| Formula | System | Theory | Mean length of the Ti–O bonds to the ligand's carboxyl donors [Å] | Mean titanium–amine nitrogen bond length [Å] | Average titanium–hydroxide bond distance [Å] | Ti–water bond distance (avg.) [Å] | Number of solute–H···OH₂ hydrogen bonds to the outer waters | Number of solute–outer water hydrogen bonds with the solute as acceptor |
|---|---|---|---|---|---|---|---|---|
| water-solvated [Ti(C3H6NO2)(OH)3(H2O)] complex | octahedral, singlet, ligand bound by 1 amine N and 1 carboxyl O; ligand, in any protonation state: L-alaninate | B3LYP-D4/C-PCM with 12 explicit outer waters | 2.032 | 2.246 | 1.848 | 2.266 | 5 | 6 |